DFT results

[DFT (PBEsol)] Ba2CuGa7 (P4mm), neutral Ba vacancy (next to 4 Cu and 12 Ga), 30-atom cell, from the pure elements: formation energy E_f = 3.46 eV
[MACE-MPA-0 (machine-learned potential)] YSc6InN8 (C2/m), neutral N vacancy (next to 5 Sc and 1 Y), 32-atom cell, from the pure elements: formation energy E_f = 3.33 eV
[HSE06 hybrid DFT] SnSi7Ge8 (Amm2), neutral Sn-on-Si antisite (site 2 of 4), 32-atom cell, from the pure elements (remark: doubtful: it includes the strain energy of another functional's geometry): formation energy E_f = 0.34 eV
[DFT-LDA] Cd6SSe2Te3 (Pmm2), neutral Te on the Se site, 24-atom cell, from the pure elements (remark: doubtful: it includes the strain energy of another functional's geometry): formation energy E_f = 0.15 eV